{"formula": "ScPt2KO6", "sg": "#63", "xc": "DFT (r2SCAN)", "magnetization M [μB/atom]": 0.00}
{"formula": "AlZr2", "sg": "#139", "xc": "DFT (r2SCAN)", "remark": "the magnetic order is undecided", "magnetization M [μB/atom]": 0.15}
{"formula": "TcSr3O6", "sg": "#14", "xc": "DFT (PBE)", "magnetization M [μB/atom]": 0.10}
{"formula": "AlPdRuSc", "sg": "#216", "xc": "DFT (r2SCAN)", "magnetization M [μB/atom]": 0.00}